rev-vdW-DF2 predicts that the reaction Ru(C2H5)Cp(CO)* → Ru(C2H5)(Cp)* + CO* on Ru(10-15) (remark: this method puts whole depositions too far uphill) has a reaction energy relative to isolated adsorbed species, without coadsorbate interactions of -0.24 eV.
rev-vdW-DF2 predicts that the reaction Rh(acac)2* + H* → Rh(acac)* + Hacac* on Rh(111) (Hacac: acetylacetone (enol), acac: acetylacetonate) (remark: this method puts whole depositions too far uphill) has a reaction energy relative to isolated adsorbed species, without coadsorbate interactions of 0.91 eV.
rev-vdW-DF2//r²SCAN+rVV10 predicts that the reaction [C4H10O3P]* + Mo(CO)6 → [C4H10O3P]Mo(CO)5* + CO at a full inhibitor layer of butylphosphonic acid (bound by BuPO3H2 + OH* → PC4H10O3* + H2O; 3.4 per nm²), less one molecule per cell, on amorphous SiO2 surface bearing 4.1 OH groups per nm² (surface cell area 1.45 nm²) (remark: not checked against measurements; one patch of a glass that a learned potential made; the slab has a lower form) has a reaction energy from the separated reactants to the adsorbed products of 0.03 eV.
HSE06-D3(BJ)//r²SCAN+rVV10 predicts that the reaction OH* + aniline → NHPh* + H2O on GaN(0001) with 75% of the surface Ga atoms bearing OH and 25% bearing H2O (surface cell area 1.05 nm²) (remark: not checked against measurements; other bonds change too; the polar slab has an unscreened field; the slab has a lower form) has a reaction energy from the separated reactants to the adsorbed products of -0.39 eV, a reaction energy between isolated reactants and isolated products of 0.34 eV and a by-product desorption energy of 0.73 eV.
r²SCAN+rVV10//rev-vdW-DF2 gives the reaction CCHO* + O* → CCO* + OH* on the Mo(321) surface (remark: not checked against measurements) a reaction energy relative to isolated adsorbed species, without coadsorbate interactions of 0.74 eV.
ωB97M-V//r²SCAN+rVV10 predicts that the reaction O-H* + hexyne → O-(hexyne·H)* (hexyne = 3-hexyne) on amorphous Al2O3 with 7.2 OH per nm² (1.11 nm² cell) (remark: not checked against measurements; includes a surface proton's move; one patch of a glass that a learned potential made; the slab has a lower form) has an energy change from isolated reactants to adsorbed products, surface annealed of -0.61 eV.
optB88-vdW//rev-vdW-DF2 gives the reaction CH2* + O* → CH* + OH* on the Cu(111) surface (remark: not checked against measurements) a reaction energy relative to isolated adsorbed species, without coadsorbate interactions of -0.14 eV.
optB88-vdW//rev-vdW-DF2 gives the reaction SiClOCH3* → SiOCH3* + Cl* on Si-terminated TaSi2(10-12) (remark: not checked against measurements) a reaction energy relative to isolated adsorbed species, without coadsorbate interactions of -0.37 eV.
RPBE//rev-vdW-DF2 gives CCN* → CN* + C* on Si-terminated tetragonal WSi2(112) (remark: not checked against measurements; the surface itself rearranges) a reaction energy relative to isolated adsorbed species, without coadsorbate interactions of 0.67 eV.
RPBE//rev-vdW-DF2 predicts that the surface reaction Ti(NH)F_ads → Ti(NH)_ads + F_ads on TiN(100), N/Ti termination (remark: this method puts whole depositions too far uphill) has a reaction energy relative to isolated adsorbed species, without coadsorbate interactions of 1.32 eV.
r²SCAN+rVV10 gives the reaction MoCl5 → MoCl4* + Cl* at a full inhibitor layer of aniline (bound by aniline → C6H6N* + ½ H2; 2.0 per nm²) on clean (110) facet of W (surface cell area 1.48 nm²) (remark: not checked against measurements; other bonds change too) a reaction energy from the separated reactants to the adsorbed products of -5.10 eV.
ωB97M-V//r²SCAN+rVV10 gives the reaction PH3 → PH2* + H* on amorphous HfO2 surface bearing 6.7 OH groups per nm² (surface cell area 1.19 nm²) (remark: not checked against measurements; one patch of a glass that a learned potential made; other bonds change too) a reaction energy from the separated reactants to the adsorbed products of 1.19 eV.
optB88-vdW//rev-vdW-DF2 predicts that the reaction Ir(MeCp)(cod)* + O* → Ir(cod)* + cyclo[C(CH3)(O)CHCHCHCH]* on Ir(111) (cod: 1,5-cyclooctadiene) (remark: this method puts whole depositions too far uphill) has a reaction energy relative to isolated adsorbed species, without coadsorbate interactions of -2.36 eV.
RPBE//rev-vdW-DF2 gives the loss of one N(CH3)2 ligand from Al(N(CH3)2)3Cl* to form Al(N(CH3)2)2Cl* + N(CH3)2* on the Al-terminated Al3Ti(110) facet (remark: this method puts whole depositions too far uphill) a reaction energy relative to isolated adsorbed species, without coadsorbate interactions of -1.10 eV.
optB88-vdW//r²SCAN+rVV10 gives the reaction TiI4 → TiI3* + I* (opening one of the surface's Si-Si bonds) on Si(100)-(2×1):H with one H per dimer atom (surface cell area 1.18 nm²) (remark: not checked against measurements) a reaction energy from the separated reactants to the adsorbed products of 0.33 eV.
optB88-vdW//rev-vdW-DF2 predicts that the reaction Al(C2H5)2(Cp)* → Al(C2H5)2* + (Cp)* on Al/Sc-terminated Al3Sc(111) (remark: this method puts whole depositions too far uphill) has a reaction energy relative to isolated adsorbed species, without coadsorbate interactions of -1.04 eV.
r²SCAN+rVV10//rev-vdW-DF2 predicts that chlorine abstraction from CpTiCl3* by AlI2* to yield CpTiCl2* and AlClI2* on the Al-terminated (110) surface of γ-TiAl (remark: this method puts whole depositions too far uphill; the energy of spin polarization is rev-vdW-DF2's; the slab's lower magnetic state isn't used) has a reaction energy relative to isolated adsorbed species, without coadsorbate interactions of -1.03 eV.
RPBE//rev-vdW-DF2 predicts that the reaction SiF2I* → SiFI* + F* on Si-terminated Mo3Si(110) (remark: not checked against measurements) has a reaction energy relative to isolated adsorbed species, without coadsorbate interactions of 0.38 eV.
r²SCAN+rVV10 gives the reaction Si-C + HF → Si-F + H-C of one molecule with one Si-C bond in hydrogenated amorphous silicon carbonitride (SiCN:H) with 21% H (modelled as Si46N32C26H28) (at one 1.91 Å bond picked as typical, with the attacked Si bonded to 2 N and 2 C, and the leaving C to 1 H and 3 Si at angles of 97°, 112° and 127° to the bond) (remark: this method missed its lab check on reaction energies; the glass is a bond-switching model; this glass's gap and easiest reactions may be those of defects) a ΔrE relative to the infinitely separated molecule and glass, negative if exoergic of 0.43 eV.
optB88-vdW//rev-vdW-DF2 predicts that the reaction Ni(CH2CHCH2)(Cp)* + O* → Ni(cyclo[CCHCHCHCH])(CH2CHCH2)* + OH* on Ni(111) (remark: this method puts whole depositions too far uphill) has a reaction energy relative to isolated adsorbed species, without coadsorbate interactions of -1.52 eV.
RPBE//rev-vdW-DF2 gives scission of SiCl3F* into SiCl3* and F* on the (011) face of PtSi terminated by Si (axes b < a < c) (remark: not checked against measurements) a reaction energy relative to isolated adsorbed species, without coadsorbate interactions of -1.21 eV.